DFT results

PBEsol gives W2TiCr3 (Amm2) (remark: without LO-TO splitting) a highest zone-center phonon frequency of 335 cm-1.
r2SCAN gives PtAu5 (Cmmm) a formation energy of 0.01 eV/atom.
BEEF-vdW predicts that Pt2CuAl5 (Pm) (lattice parameters set to Ni2CuAl5 values) has a density of states within about 0.2 eV of the Fermi level of 0.294 states/eV per atom.
PBEsol gives SrPdRhGe2 (I-4m2) a resistivity times mean free path, ρλ (in the basal plane) of 11.96 10⁻¹⁶ Ω m², a resistivity times mean free path, ρλ (along c) of 17.00 10⁻¹⁶ Ω m², a Poisson's ratio (Hill average) of 0.381, a longitudinal speed of sound in a polycrystal of 3.898 km/s, a transverse speed of sound in a polycrystal of 1.710 km/s and an elastic Debye temperature of 215.8 K.
r2SCAN gives TiZn2Si (C2/m) a volume of 14.0 Å³/atom.
HSE06 predicts that VCu2Zn (P4/mmm) has a density of states within about 0.2 eV of the Fermi level of 0.573 states/eV per atom and a mean Fermi velocity of 5.162 10⁵ m/s.
HSE06 predicts that Ba3SiS5 (I4/mcm) has a calculated smallest direct gap of 3.197 eV and a hole mass (harmonic mean over directions) of 0.646 m_e.
In the lab, ZnO (F-43m) shows a band gap of 3.27 eV (zinc blende). PBEsol+SOC predicts that B3 ZnO has a calculated band gap of 0.56 eV.
HSE06 gives BeCd2O3 (Imm2) (biaxially strained by -0.8% in the (001) plane) a calculated band gap of 1.95 eV.
rVV10 gives HfWSe2Te2 (P3m1) (lattice parameters set to VWSe2Te2 values) a density of states within about 0.2 eV of the Fermi level of 0.438 states/eV per atom.
HSE06 gives Ba2SrIn2As4 (C2/m) a formation energy of -0.99 eV/atom.
HSE06 predicts that SrMoF6 (C2/m) (+1.5% biaxial strain parallel to (100), zero out-of-plane strain) has a largest spin moment on one atom of 1.259 μB.